Calculated properties

Ba6IrO2 (C2/m) was studied in r²SCAN, where its density equals 5.21 g/cm³, its energy above competing phases equals 81 meV/atom, its cohesive energy equals 4.04 eV/atom and its states at Fermi level equals 0.62 per eV per atom.
Within r²SCAN, the (211) surface of Eu3CdO (Pm-3m) is found to have a surface energy of 0.72 J/m².
Within RPBE, the (110) surface of Ti5Te4 (I4/m) is found to have an adsorption energy of H by RPBE of -0.47 eV.
The (001) surface of NaLiO (P4/nmm) was studied in r²SCAN, where its surface energy equals 0.51 J/m².